Relaxed structures from a DFT study of these cases:
- Fe on In's site with added H near the interface of amorphous HfO2 on amorphous In2O3
- Fe on In's site near the interface of amorphous HfO2 on amorphous In2O3

They can include metastable forms and reference structures, such as a clean host or a free molecule. Learned potentials proposed many of the starting structures, and made any amorphous part.

A periodic cell (FeHf40In51O158, charge -1, net moment 4 μB), relaxed in r2SCAN:
250
Lattice="11 0 0 0 11 0 0 0 26.2338" pbc="T T T"
O 10.886 9.496 0.003
Hf 7.715 8.155 0.211
O 5.855 9.487 0.225
Hf 5.532 5.528 0.317
O 9.524 7.153 0.252
O 0.004 4.584 0.386
O 3.861 6.513 0.539
In 9.852 0.248 0.632
O 1.073 0.84 0.563
In 1.793 5.727 0.62
O 7.745 0.868 0.732
O 2.722 3.7 0.989
O 2.807 9.684 1.113
In 5.741 0.361 1.379
In 0.764 2.928 1.417
In 4.356 8.331 1.481
O 3.784 1.285 1.584
O 6.465 7.23 1.642
O 8.662 9.334 1.667
O 9.902 2.006 1.883
In 10.704 8.344 1.914
In 7.93 2.898 2.038
O 5.562 4.639 2.086
O 1.492 7.275 2.109
In 2.128 0.158 2.457
O 6.102 2.04 2.62
In 4.188 3.084 2.694
O 0.997 4.77 2.887
O 8.253 4.784 2.953
O 0.183 10.211 3.054
O 5.613 10.152 3.179
O 1.364 1.965 3.284
In 7.484 9.183 3.346
O 4.252 7.499 3.442
In 6.489 5.948 3.453
In 10.134 5.361 3.622
In 2.351 6.455 3.814
O 10.011 7.488 3.766
In 10.273 1.442 3.914
O 8.235 2.035 4.085
O 3.49 4.512 4.174
O 7.136 7.584 4.524
O 2.66 10.555 4.498
In 6.325 0.956 4.564
O 4.343 1.989 4.639
In 1.564 3.613 4.659
O 10.418 3.437 4.769
In 4.22 9.038 4.909
O 7.881 10.46 4.93
In 0.762 9.588 5.032
O 2.225 8.056 5.315
O 6.404 4.99 5.406
In 8.285 3.573 5.551
O 1.26 5.596 5.565
O 10.695 0.48 5.694
O 9.197 5.499 5.662
In 8.924 7.531 5.693
In 4.78 3.699 5.818
In 3.188 0.86 6.138
O 6.677 2.368 6.236
O 5.071 10.662 6.175
O 1.827 2.556 6.435
O 10.336 8.908 6.487
O 4.594 7.894 6.721
In 8.967 10.574 6.672
In 10.741 4.951 6.996
In 2.607 6.734 7.02
In 6.006 6.308 7.144
O 4.158 5.179 7.239
O 7.519 7.874 7.231
O 9.62 3.122 7.441
In 0.314 1.599 7.533
O 4.196 2.325 7.478
O 1.862 10.902 7.626
In 5.991 1.358 7.904
In 5.696 9.307 7.967
O 1.538 5.025 8.142
O 7.383 10.747 8.098
O 10.033 6.456 8.291
O 10.1 0.126 8.409
In 2.957 3.621 8.541
O 7.261 5.155 8.606
O 1.676 7.705 8.604
In 0.376 9.309 8.574
O 4.689 10.953 9.039
In 8.234 7.181 9.126
O 5.936 7.683 9.281
O 1.486 2.186 9.369
In 8.69 3.5 9.357
In 2.653 0.375 9.615
O 6.615 2.378 9.632
In 0.649 6.089 9.696
O 9.576 8.854 9.695
O 10.416 4.4 10.048
In 8.602 10.797 10.004
O 4.028 4.236 10.179
In 6.024 4.473 10.184
O 1.345 10.004 10.454
O 9.327 1.818 10.648
In 5.572 0.78 10.896
O 6.676 9.974 10.879
In 0.345 2.885 11.099
O 7.925 7.34 11.216
Fe 5.668 7.901 11.183
O 7.804 4.268 11.331
O 3.706 7.501 11.267
O 3.595 1.16 11.355
O 0.52 7.166 11.457
O 1.688 4.728 11.559
O 5.745 5.968 11.692
In 9.728 8.277 11.805
In 2.057 8.62 11.821
In 3.664 5.449 11.95
O 9.058 10.289 12.055
In 8.273 2.58 12.44
O 6.734 1.17 12.528
In 7.672 5.901 12.733
O 0.961 1.594 12.751
O 10.236 3.686 12.896
In 0.239 5.512 12.941
In 3.04 2.281 13.045
O 4.491 3.723 13.099
O 5.822 8.577 13.081
In 7.182 10.188 13.154
In 10.502 0.002 13.321
O 0.225 9.056 13.302
O 9.528 6.795 13.399
O 3.135 9.094 13.54
O 9.28 1.571 14.025
O 3.964 6.098 14.128
O 7.217 3.479 14.189
O 1.628 3.922 14.23
O 3.656 1.035 14.6
Hf 0.132 2.663 14.605
O 6.704 6.018 14.563
Hf 4.542 8.087 14.657
O 8.734 9.277 14.651
Hf 5.42 4.308 14.801
O 0.784 6.425 14.759
In 2.253 10.445 14.813
O 6.898 0.344 15.137
O 0.509 0.554 15.148
Hf 10.455 8.036 15.11
Hf 2.447 5.514 15.518
Hf 7.947 2.192 15.618
O 9.696 3.636 15.664
O 1.219 8.837 15.714
O 6.193 8.435 15.787
O 3.613 3.864 15.927
O 3.873 9.762 16.066
Hf 4.938 0.62 16.179
O 5.91 2.603 16.262
O 9.222 6.53 16.253
O 3.371 7.19 16.314
Hf 7.153 6.843 16.431
Hf 8.08 10.059 16.451
O 9.148 0.815 16.59
O 0.909 2.462 16.609
O 5.714 5.361 16.702
O 10.044 9.341 16.872
Hf 9.399 4.747 17.287
Hf 0.106 0.775 17.39
O 1.769 5.071 17.372
Hf 2.303 8.533 17.365
O 8.05 3.231 17.478
O 6.259 10.716 17.471
O 3.675 1.172 17.622
Hf 2.59 3.131 17.643
O 7.823 8.372 17.742
O 1.527 10.42 17.871
Hf 6.255 3.991 18
O 0.689 7.497 18.128
O 7.657 5.622 18.244
O 4.416 3.445 18.556
O 10.626 4.465 18.781
Hf 9.938 8.623 18.797
O 8.505 10.368 18.811
O 10.095 1.564 19.029
O 1.513 1.678 18.953
Hf 6.59 9.672 19.11
O 3.187 9.045 19.194
Hf 2.94 0.156 19.365
Hf 1.228 5.836 19.363
O 5.848 7.838 19.372
O 2.146 3.898 19.632
O 3.169 6.274 19.579
O 9.076 7.194 19.886
O 4.98 10.716 19.906
Hf 0.256 2.934 20.125
O 6.149 4.467 20.083
Hf 7.159 6.401 20.21
O 10.526 9.896 20.236
Hf 8.96 0.593 20.415
Hf 4.107 3.665 20.525
Hf 4.045 7.677 20.516
O 7.222 1.791 20.58
O 0.529 7.416 20.653
O 3.683 1.7 20.776
O 7.206 10.234 21.046
O 0.305 4.912 21.18
O 1.949 10.745 21.207
O 9.6 2.484 21.33
O 8.448 5.129 21.281
Hf 5.643 0.766 21.531
O 5.499 6.652 21.517
Hf 0.868 9.095 21.73
Hf 7.467 3.48 21.819
Hf 9.917 6.53 21.832
O 1.109 2.468 21.985
O 3.214 4.718 21.977
O 7.821 7.59 21.978
O 5.392 2.843 22.142
O 2.802 8.052 22.054
O 9.345 0.115 22.36
O 10.029 8.523 22.633
O 4.273 10.923 22.723
Hf 2.49 1.059 22.817
Hf 8.059 9.555 22.873
Hf 1.332 4.445 23.019
O 6.482 4.773 23.191
O 0.645 6.45 23.22
Hf 10.247 1.78 23.276
Hf 6.531 6.79 23.385
O 6.801 0.306 23.5
O 8.222 2.749 23.491
Hf 4.458 4.398 23.614
O 6.174 8.821 23.621
O 0.83 0.591 23.809
O 3.012 2.818 23.811
O 1.171 9.029 23.821
O 9.193 6.283 23.88
O 10.758 3.654 23.99
O 4.601 6.429 23.998
Hf 2.646 7.306 24.022
O 2.522 5.229 24.49
Hf 5.05 10.297 24.533
Hf 10.484 7.872 24.685
O 8.588 9.009 24.79
O 3.155 0.428 24.863
O 3.542 8.917 24.9
O 9.383 1.106 25.008
Hf 7.458 1.763 25.1
In 9.409 4.762 25.325
O 6.908 6.55 25.432
O 4.983 3.899 25.513
O 5.502 1.139 25.565
O 1.29 7.37 25.609
Hf 1.803 10.085 25.565
In 3.551 2.248 25.876
O 7.871 3.574 26.16

A periodic cell (FeHf40In51O158, net moment 3 μB), relaxed in r2SCAN:
250
Lattice="11 0 0 0 11 0 0 0 26.2338" pbc="T T T"
O 10.887 9.498 0.012
Hf 7.723 8.163 0.219
O 5.85 9.484 0.236
Hf 5.519 5.519 0.301
O 9.524 7.162 0.26
O 0.001 4.583 0.386
In 9.855 0.253 0.613
O 1.088 0.839 0.558
In 1.782 5.733 0.639
O 3.853 6.505 0.565
O 7.753 0.87 0.725
O 2.735 3.697 0.987
O 2.808 9.681 1.115
In 5.761 0.354 1.386
In 0.779 2.922 1.394
In 4.36 8.332 1.471
O 3.805 1.28 1.588
O 6.49 7.251 1.676
O 8.66 9.347 1.683
O 9.923 2.003 1.866
In 10.697 8.369 1.923
In 7.952 2.88 2.02
O 5.589 4.636 2.069
O 1.471 7.29 2.129
In 2.15 0.161 2.454
O 6.126 2.041 2.622
In 4.215 3.082 2.683
O 1.014 4.785 2.875
O 8.287 4.748 2.977
O 0.203 10.227 3.078
O 5.66 10.165 3.213
O 1.385 1.973 3.271
In 6.542 5.93 3.426
O 4.253 7.525 3.441
In 7.5 9.133 3.371
In 10.158 5.385 3.617
In 2.375 6.476 3.811
O 9.943 7.505 3.752
In 10.313 1.43 3.89
O 8.275 1.989 4.071
O 3.517 4.508 4.161
O 2.703 10.566 4.499
In 6.371 0.937 4.558
O 4.389 1.971 4.636
In 1.587 3.626 4.633
O 7.102 7.554 4.591
O 10.441 3.444 4.766
In 4.256 9.046 4.917
In 0.807 9.621 5.05
O 7.893 10.4 4.985
O 2.257 8.073 5.336
O 6.437 4.937 5.36
In 8.33 3.561 5.512
O 1.282 5.612 5.544
O 10.727 0.505 5.694
O 9.203 5.522 5.663
In 8.933 7.559 5.718
In 4.798 3.681 5.801
In 3.247 0.865 6.138
O 6.745 2.339 6.229
O 5.12 10.649 6.211
O 1.899 2.583 6.408
O 10.357 8.929 6.49
O 4.637 7.893 6.747
In 8.999 10.61 6.692
In 10.767 4.983 6.974
In 6.062 6.299 7.004
In 2.651 6.729 7.014
O 4.207 5.186 7.206
O 7.491 7.911 7.288
O 9.654 3.161 7.448
In 0.369 1.665 7.49
O 4.252 2.339 7.481
O 1.921 10.916 7.603
In 6.064 1.395 7.924
In 5.713 9.33 7.981
O 1.565 5.028 8.125
O 10.076 6.489 8.275
O 7.461 10.77 8.252
O 10.211 0.171 8.366
In 2.997 3.636 8.528
In 0.45 9.308 8.53
O 7.27 5.246 8.578
O 1.732 7.699 8.6
O 4.739 0.016 9.045
In 8.289 7.208 9.121
O 1.502 2.224 9.344
In 8.711 3.584 9.355
O 5.899 7.811 9.452
In 2.662 0.413 9.598
O 6.654 2.465 9.625
In 0.698 6.096 9.691
O 9.638 8.916 9.656
In 8.857 10.935 9.977
O 10.429 4.452 10.091
In 6.032 4.557 10.147
O 4.042 4.306 10.161
O 1.369 10.021 10.409
O 9.383 1.902 10.641
In 5.519 0.83 10.889
In 0.374 2.901 11.112
O 8.013 7.366 11.172
Fe 5.615 8.001 11.238
O 6.086 9.761 11.2
O 3.562 1.242 11.334
O 3.657 7.514 11.29
O 7.773 4.344 11.351
O 0.546 7.172 11.454
O 1.698 4.727 11.571
O 5.734 6.099 11.625
In 9.78 8.304 11.764
In 2.048 8.674 11.827
In 3.664 5.474 11.956
O 8.934 10.259 11.991
O 6.859 1.081 12.357
In 8.265 2.639 12.429
In 7.629 6.027 12.727
O 0.946 1.619 12.78
O 10.213 3.708 12.904
In 0.219 5.525 12.926
In 2.995 2.321 13.059
O 4.488 3.738 13.077
O 5.907 8.272 13.135
In 7.077 10.117 13.174
O 0.248 9.091 13.266
O 9.528 6.853 13.406
O 3.2 9.128 13.524
In 10.248 10.878 13.527
O 9.239 1.596 14.017
O 3.961 6.082 14.143
O 7.138 3.343 14.17
O 1.61 3.932 14.235
O 3.641 1.032 14.584
Hf 0.118 2.649 14.577
O 6.762 5.892 14.594
O 8.785 9.379 14.585
Hf 4.487 8.061 14.707
Hf 5.41 4.259 14.809
O 0.777 6.412 14.761
In 2.218 10.454 14.765
O 6.848 0.294 15.091
Hf 10.452 7.984 15.121
O 0.47 0.542 15.165
Hf 2.438 5.482 15.52
Hf 7.924 2.166 15.635
O 9.652 3.599 15.662
O 6.217 8.408 15.723
O 1.207 8.837 15.685
O 3.597 3.829 15.92
O 3.835 9.752 16.074
Hf 4.9 0.607 16.182
O 9.2 6.504 16.247
O 5.891 2.568 16.288
O 3.355 7.183 16.316
Hf 7.134 6.798 16.445
Hf 8.045 10.021 16.452
O 9.123 0.763 16.573
O 0.897 2.468 16.594
O 5.681 5.337 16.714
O 9.984 9.236 16.844
Hf 9.38 4.717 17.286
Hf 0.093 0.797 17.391
O 1.771 5.061 17.375
Hf 2.279 8.546 17.357
O 8.03 3.204 17.493
O 6.246 10.703 17.456
O 3.637 1.151 17.621
Hf 2.573 3.117 17.652
O 7.76 8.346 17.736
O 1.467 10.405 17.883
Hf 6.237 3.971 18.015
O 0.682 7.484 18.112
O 7.643 5.601 18.246
O 4.4 3.417 18.561
O 10.618 4.458 18.772
Hf 9.939 8.606 18.808
O 8.497 10.339 18.792
O 1.49 1.674 18.948
O 10.066 1.57 19.016
Hf 6.572 9.66 19.109
O 3.162 9.039 19.188
Hf 2.916 0.145 19.375
Hf 1.219 5.83 19.36
O 5.823 7.832 19.381
O 2.131 3.89 19.635
O 3.158 6.262 19.586
O 9.051 7.194 19.882
O 4.962 10.708 19.898
Hf 0.236 2.932 20.127
O 6.124 4.466 20.088
Hf 7.136 6.398 20.22
O 10.509 9.895 20.238
Hf 8.946 0.58 20.405
Hf 4.089 3.655 20.528
Hf 4.026 7.671 20.521
O 7.207 1.783 20.571
O 0.502 7.419 20.636
O 3.663 1.688 20.779
O 7.196 10.225 21.036
O 0.291 4.91 21.175
O 1.932 10.737 21.208
O 9.585 2.474 21.323
O 8.434 5.123 21.276
Hf 5.63 0.759 21.526
O 5.481 6.656 21.531
Hf 0.852 9.088 21.735
Hf 7.454 3.472 21.815
Hf 9.9 6.525 21.833
O 1.097 2.463 21.983
O 3.203 4.716 21.978
O 7.809 7.58 21.98
O 5.378 2.834 22.139
O 2.78 8.043 22.056
O 9.332 0.11 22.352
O 10.016 8.517 22.635
O 4.263 10.91 22.719
Hf 2.483 1.056 22.817
Hf 8.051 9.55 22.872
Hf 1.321 4.442 23.018
O 6.472 4.768 23.19
O 0.628 6.445 23.219
Hf 10.241 1.773 23.266
Hf 6.527 6.784 23.397
O 6.791 0.302 23.491
O 8.215 2.748 23.485
Hf 4.447 4.394 23.612
O 6.172 8.815 23.629
O 0.823 0.583 23.806
O 3.005 2.813 23.812
O 1.16 9.022 23.826
O 9.176 6.281 23.885
O 10.751 3.646 23.988
O 4.6 6.419 24.025
Hf 2.638 7.3 24.026
O 2.513 5.225 24.487
Hf 5.045 10.294 24.53
Hf 10.477 7.867 24.688
O 8.588 9.014 24.793
O 3.153 0.423 24.86
O 3.538 8.91 24.904
O 9.376 1.1 24.995
Hf 7.452 1.76 25.09
In 9.41 4.749 25.316
O 6.899 6.559 25.45
O 4.983 3.888 25.508
O 5.504 1.129 25.567
O 1.285 7.364 25.614
Hf 1.803 10.081 25.564
In 3.554 2.237 25.875
O 7.873 3.568 26.154

A periodic cell (FeHf40In51O158, charge +3, net moment 2 μB), relaxed in r2SCAN:
250
Lattice="11 0 0 0 11 0 0 0 26.2338" pbc="T T T"
O 10.877 9.48 0.038
Hf 7.71 8.154 0.217
Hf 5.525 5.485 0.3
O 9.51 7.181 0.322
O 5.831 9.486 0.271
O 10.953 4.541 0.46
In 1.81 5.622 0.538
In 9.784 0.202 0.595
O 1.087 0.783 0.557
O 3.846 6.453 0.613
O 7.724 0.873 0.716
O 2.701 3.642 0.99
O 2.709 9.563 1.208
In 0.751 2.796 1.252
In 5.762 0.349 1.397
In 4.375 8.309 1.434
O 3.8 1.243 1.598
O 6.486 7.267 1.707
O 8.627 9.386 1.697
O 9.905 1.946 1.849
In 10.633 8.405 1.926
In 7.95 2.869 2.011
O 5.584 4.62 2.083
O 1.457 7.267 2.13
In 2.146 0.162 2.469
O 6.13 2.031 2.639
In 4.21 3.06 2.684
O 1.085 5.112 2.864
O 8.266 4.724 3.025
O 0.213 10.233 3.111
O 1.391 2.054 3.213
O 5.646 10.187 3.265
In 6.529 5.932 3.424
O 4.26 7.564 3.446
In 7.468 9.131 3.375
In 10.132 5.423 3.581
O 9.944 7.531 3.747
In 10.332 1.444 3.869
In 2.463 6.505 3.884
O 8.298 1.992 4.083
O 3.52 4.512 4.161
O 2.7 10.605 4.515
In 6.388 0.956 4.565
O 4.394 1.995 4.646
O 10.473 3.506 4.628
In 1.591 3.671 4.622
O 7.113 7.546 4.596
In 4.272 9.102 4.91
O 7.891 10.39 5.002
In 0.821 9.655 5.083
O 6.443 4.963 5.37
O 2.272 8.107 5.358
In 8.342 3.6 5.469
O 1.325 5.626 5.586
O 10.72 0.539 5.692
O 9.241 5.544 5.668
In 8.941 7.58 5.709
In 4.81 3.704 5.806
In 3.246 0.907 6.141
O 6.76 2.37 6.223
O 5.132 10.695 6.225
O 1.882 2.611 6.395
O 10.368 8.942 6.499
O 4.653 7.933 6.731
In 9.003 10.627 6.692
In 10.783 5.034 7.006
In 6.076 6.337 6.996
In 2.673 6.761 7.05
O 4.227 5.22 7.209
O 7.518 7.934 7.274
O 9.678 3.188 7.405
In 0.369 1.67 7.491
O 4.251 2.369 7.482
O 1.922 10.934 7.584
In 6.065 1.409 7.898
In 5.724 9.361 7.965
O 1.577 5.063 8.147
O 10.081 6.525 8.326
O 7.47 10.79 8.254
O 10.212 0.16 8.372
In 2.985 3.65 8.522
In 0.433 9.292 8.546
O 7.29 5.263 8.575
O 1.754 7.718 8.639
O 4.752 0.036 9.028
In 8.265 7.231 9.132
O 1.5 2.235 9.33
In 8.712 3.587 9.328
O 5.94 7.798 9.379
In 2.669 0.429 9.575
O 6.668 2.488 9.59
In 0.711 6.093 9.734
O 9.619 8.903 9.696
In 8.862 10.944 9.996
O 10.426 4.441 10.071
In 6.029 4.554 10.112
O 4.037 4.326 10.152
O 1.371 10.046 10.385
O 9.371 1.916 10.62
In 5.523 0.842 10.868
In 0.37 2.897 11.108
O 6.081 9.742 11.131
O 7.787 7.507 11.198
O 3.914 7.828 11.155
Fe 5.675 8.003 11.181
O 3.577 1.273 11.294
O 7.74 4.375 11.357
O 1.692 4.819 11.507
O 0.594 7.236 11.463
O 5.667 6.133 11.564
In 9.747 8.305 11.786
In 2.054 8.746 11.823
In 3.667 5.438 11.966
O 8.912 10.256 12.002
O 6.875 1.071 12.316
In 8.277 2.655 12.43
In 7.557 6.044 12.732
O 0.998 1.649 12.755
O 10.224 3.705 12.879
In 0.229 5.527 12.937
In 3.026 2.302 13.063
O 4.504 3.751 13.089
O 5.902 8.274 13.063
In 7.058 10.114 13.186
O 9.488 6.814 13.311
O 0.234 9.08 13.27
O 3.203 9.182 13.473
In 10.193 10.824 13.606
O 9.262 1.593 14.003
O 3.703 6.229 13.963
O 7.184 3.304 14.194
O 1.616 3.954 14.182
O 6.567 5.881 14.526
O 3.676 1.015 14.574
Hf 0.14 2.642 14.558
O 8.802 9.344 14.586
Hf 4.459 8.062 14.658
O 0.684 6.352 14.825
In 2.215 10.463 14.765
Hf 5.448 4.142 14.851
O 6.875 0.257 15.075
O 0.481 0.545 15.155
Hf 10.439 7.961 15.154
Hf 2.42 5.475 15.495
O 6.235 8.405 15.58
Hf 7.967 2.107 15.659
O 9.673 3.552 15.672
O 1.202 8.831 15.682
O 3.597 3.83 15.888
O 3.83 9.724 16.05
Hf 4.916 0.581 16.192
O 9.093 6.439 16.165
O 5.912 2.516 16.29
O 3.405 7.152 16.285
Hf 7.08 6.778 16.425
Hf 8.034 9.948 16.468
O 9.161 0.683 16.572
O 0.945 2.471 16.564
O 5.71 5.253 16.713
O 9.912 9.035 16.89
Hf 9.366 4.703 17.276
Hf 2.328 8.539 17.333
Hf 0.121 0.828 17.403
O 1.809 5.054 17.377
O 8.052 3.165 17.503
O 6.277 10.723 17.463
O 3.622 1.113 17.602
Hf 2.595 3.114 17.649
O 7.538 8.318 17.691
O 1.401 10.356 17.92
Hf 6.272 3.933 18.059
O 0.759 7.451 18.093
O 7.644 5.582 18.261
O 4.42 3.382 18.563
O 10.628 4.46 18.752
O 8.541 10.24 18.814
O 1.493 1.671 18.938
Hf 10.106 8.601 18.918
O 10.061 1.566 19.013
Hf 6.579 9.644 19.117
O 3.181 9.022 19.174
Hf 1.247 5.813 19.341
Hf 2.918 0.132 19.384
O 5.81 7.842 19.466
O 2.137 3.876 19.635
O 3.183 6.226 19.625
O 9.041 7.242 19.875
O 4.962 10.718 19.889
Hf 0.228 2.934 20.121
O 6.127 4.466 20.105
Hf 7.138 6.403 20.225
O 10.548 9.956 20.324
Hf 8.949 0.558 20.408
Hf 4.085 3.665 20.528
Hf 4.022 7.661 20.549
O 7.21 1.786 20.574
O 0.47 7.483 20.586
O 3.664 1.689 20.784
O 7.193 10.227 21.047
O 0.293 4.929 21.165
O 1.969 10.718 21.222
O 9.59 2.469 21.326
O 8.441 5.133 21.284
Hf 5.625 0.765 21.511
O 5.469 6.622 21.563
Hf 7.462 3.475 21.82
Hf 9.9 6.538 21.836
Hf 0.869 9.101 21.787
O 1.099 2.468 21.982
O 3.199 4.706 22.006
O 7.811 7.569 22.004
O 5.38 2.841 22.143
O 2.774 8.043 22.088
O 9.301 0.12 22.371
O 10.017 8.517 22.665
O 4.274 10.915 22.733
Hf 2.486 1.054 22.814
Hf 8.045 9.548 22.886
Hf 1.319 4.442 23.004
O 6.485 4.754 23.227
O 0.651 6.457 23.194
Hf 10.247 1.763 23.259
Hf 6.503 6.775 23.399
O 6.795 0.296 23.521
O 8.234 2.769 23.502
Hf 4.46 4.365 23.612
O 6.17 8.806 23.659
O 0.819 0.553 23.777
O 3.023 2.789 23.825
O 9.213 6.266 23.921
O 1.161 8.996 23.878
O 10.783 3.627 24.019
Hf 2.634 7.28 24.046
O 4.584 6.39 24.058
O 2.482 5.2 24.527
Hf 5.038 10.291 24.531
Hf 10.466 7.848 24.711
O 8.593 9.017 24.819
O 3.14 0.386 24.884
O 9.378 1.115 25.006
O 3.538 8.878 24.967
Hf 7.44 1.75 25.07
In 9.399 4.687 25.299
O 4.97 3.867 25.525
O 6.889 6.559 25.466
O 5.49 1.119 25.574
O 1.266 7.316 25.647
Hf 1.802 10.045 25.587
In 3.574 2.207 25.867
O 7.843 3.573 26.173

A periodic cell (FeHf40In51O158, charge +2, net moment 1 μB), relaxed in r2SCAN:
250
Lattice="11 0 0 0 11 0 0 0 26.2338" pbc="T T T"
O 10.912 9.51 0.031
Hf 5.401 5.522 0.182
Hf 7.736 8.211 0.247
O 9.527 7.215 0.314
O 5.849 9.521 0.255
O 10.943 4.582 0.427
In 9.829 0.239 0.619
O 1.103 0.859 0.551
O 3.785 6.55 0.593
O 7.736 0.894 0.735
In 1.713 5.746 0.755
O 2.716 3.723 0.983
O 2.81 9.712 1.141
In 5.743 0.394 1.388
In 0.771 2.902 1.359
In 4.363 8.364 1.473
O 3.798 1.321 1.591
O 8.676 9.43 1.709
O 6.54 7.47 1.828
O 9.927 1.99 1.864
In 10.674 8.423 1.949
In 7.957 2.862 1.987
O 5.554 4.721 1.995
O 1.434 7.352 2.189
In 2.155 0.193 2.464
O 6.113 2.096 2.63
In 4.214 3.136 2.664
O 1.015 4.836 2.879
O 8.245 4.687 3.076
O 0.207 10.269 3.123
O 5.626 10.221 3.242
O 1.379 2.004 3.272
In 7.42 9.089 3.34
In 6.509 5.955 3.386
O 4.222 7.563 3.453
In 10.14 5.401 3.587
O 9.873 7.505 3.726
In 2.363 6.52 3.842
In 10.319 1.426 3.886
O 8.279 1.941 4.054
O 3.504 4.543 4.158
In 6.368 0.948 4.549
O 2.696 10.605 4.52
O 4.372 2.01 4.636
In 1.577 3.649 4.63
O 7.045 7.534 4.637
O 10.428 3.467 4.752
In 4.239 9.092 4.904
O 7.871 10.349 4.986
In 0.817 9.666 5.085
O 6.402 4.959 5.326
In 8.288 3.612 5.38
O 2.244 8.109 5.375
O 1.287 5.631 5.565
O 10.716 0.532 5.719
O 9.19 5.547 5.662
In 8.929 7.593 5.673
In 4.775 3.724 5.793
In 3.236 0.917 6.138
O 6.751 2.381 6.198
O 5.111 10.707 6.202
O 1.869 2.616 6.433
O 10.368 8.936 6.498
O 4.634 7.955 6.728
In 8.992 10.617 6.674
In 6.079 6.386 6.895
In 10.743 4.987 6.955
In 2.639 6.754 7.036
O 4.216 5.247 7.216
O 7.529 7.968 7.24
In 0.343 1.662 7.519
O 4.248 2.388 7.469
O 9.682 3.169 7.485
O 1.924 10.937 7.61
In 6.073 1.474 7.908
In 5.722 9.42 7.903
O 1.53 5.035 8.14
O 7.457 10.835 8.205
O 10.053 6.478 8.297
O 10.186 0.141 8.392
In 2.95 3.635 8.505
In 0.424 9.3 8.547
O 7.256 5.298 8.553
O 1.728 7.699 8.648
O 4.766 0.088 9.039
In 8.257 7.241 9.091
In 8.674 3.601 9.341
O 6.007 7.896 9.32
O 1.486 2.217 9.366
In 2.679 0.404 9.603
O 6.661 2.549 9.602
In 0.647 6.079 9.704
O 9.607 8.884 9.691
In 8.788 10.923 9.989
In 5.989 4.664 10.089
O 4.028 4.214 10.169
O 10.328 4.489 10.199
O 1.347 10.038 10.402
O 9.315 1.924 10.642
In 5.546 0.881 10.892
O 4.084 8.493 10.958
O 6.42 9.879 11.021
In 0.327 2.874 11.112
Fe 5.739 8.195 11.07
O 7.756 7.51 11.16
O 3.575 1.206 11.353
O 7.606 4.447 11.447
O 1.639 4.759 11.5
O 5.452 6.291 11.471
O 0.586 7.216 11.452
In 9.718 8.3 11.774
In 2.034 8.74 11.837
In 3.623 5.247 11.999
O 8.988 10.29 11.999
O 6.837 1.164 12.406
In 8.26 2.725 12.472
In 7.385 6.167 12.732
O 0.925 1.558 12.755
O 10.223 3.675 12.917
In 0.142 5.526 12.883
O 5.934 8.412 12.996
In 2.995 2.217 13.109
O 4.508 3.666 13.136
In 7.144 10.188 13.197
O 9.412 6.825 13.296
O 0.255 9.048 13.271
O 3.208 9.088 13.487
In 10.32 10.881 13.509
O 3.543 6.249 13.855
O 9.258 1.572 14.024
O 1.661 3.849 14.161
O 7.252 3.403 14.29
O 6.278 6.001 14.483
O 3.678 0.944 14.598
Hf 0.141 2.612 14.586
Hf 4.549 7.971 14.585
O 8.858 9.376 14.58
O 0.614 6.267 14.804
In 2.242 10.37 14.805
Hf 5.447 4.094 14.896
O 6.906 0.258 15.103
Hf 10.428 7.953 15.128
O 0.52 0.5 15.172
Hf 2.388 5.452 15.456
O 6.306 8.424 15.557
Hf 7.992 2.073 15.683
O 9.71 3.525 15.711
O 1.22 8.739 15.697
O 3.604 3.827 15.89
O 9.029 6.399 16.12
O 3.873 9.651 16.06
Hf 4.94 0.525 16.207
O 3.461 7.079 16.242
O 5.927 2.47 16.307
Hf 7.064 6.777 16.445
Hf 8.056 9.911 16.469
O 9.19 0.65 16.598
O 0.969 2.436 16.573
O 5.77 5.187 16.722
O 9.903 8.945 16.897
Hf 9.366 4.692 17.286
Hf 2.395 8.47 17.331
Hf 0.156 0.789 17.41
O 1.81 5.03 17.357
O 8.084 3.129 17.53
O 6.306 10.697 17.477
O 3.64 1.075 17.602
Hf 2.613 3.093 17.644
O 7.501 8.284 17.708
O 1.431 10.296 17.906
Hf 6.312 3.89 18.094
O 0.8 7.419 18.106
O 7.659 5.558 18.29
O 4.444 3.351 18.552
O 10.639 4.442 18.747
O 8.57 10.191 18.817
O 1.516 1.628 18.94
Hf 10.163 8.574 18.942
O 10.087 1.536 19.012
Hf 6.598 9.614 19.129
O 3.211 8.976 19.183
Hf 1.268 5.786 19.341
Hf 2.94 0.087 19.386
O 5.819 7.819 19.514
O 2.155 3.846 19.611
O 3.206 6.206 19.613
O 9.063 7.228 19.869
O 4.982 10.695 19.888
Hf 0.246 2.909 20.116
O 6.135 4.451 20.12
Hf 7.151 6.388 20.253
O 10.579 9.947 20.335
Hf 8.967 0.536 20.401
Hf 4.104 3.622 20.517
O 7.224 1.771 20.551
O 0.489 7.473 20.594
Hf 4.039 7.612 20.593
O 3.674 1.656 20.784
O 7.214 10.215 21.044
O 0.323 4.919 21.148
O 2 10.678 21.224
O 9.601 2.456 21.315
O 8.462 5.115 21.291
Hf 5.648 0.739 21.516
O 5.489 6.597 21.628
Hf 7.484 3.45 21.815
Hf 9.909 6.531 21.845
Hf 0.893 9.08 21.812
O 1.109 2.444 21.966
O 3.219 4.688 21.955
O 7.83 7.564 21.99
O 5.399 2.819 22.133
O 2.779 7.98 22.125
O 9.314 0.112 22.363
O 10.027 8.513 22.668
O 4.29 10.886 22.719
Hf 2.514 1.044 22.804
Hf 8.057 9.542 22.891
Hf 1.333 4.434 22.996
O 6.52 4.729 23.233
O 0.583 6.422 23.225
Hf 10.259 1.746 23.26
O 6.803 0.279 23.5
O 8.247 2.73 23.485
Hf 6.613 6.739 23.459
Hf 4.468 4.37 23.572
O 6.2 8.775 23.671
O 0.84 0.532 23.767
O 3.015 2.799 23.795
O 9.107 6.284 23.914
O 1.179 8.976 23.892
O 10.779 3.623 23.988
Hf 2.659 7.273 24.112
O 4.683 6.353 24.186
O 2.542 5.209 24.433
Hf 5.062 10.282 24.536
Hf 10.472 7.859 24.728
O 3.164 0.418 24.847
O 8.609 9.04 24.821
O 9.388 1.088 25.001
O 3.554 8.898 24.957
Hf 7.454 1.744 25.078
In 9.408 4.694 25.277
O 4.963 3.838 25.48
O 5.503 1.124 25.559
O 6.903 6.574 25.562
O 1.258 7.285 25.641
Hf 1.816 10.102 25.579
In 3.535 2.236 25.863
O 7.88 3.544 26.142
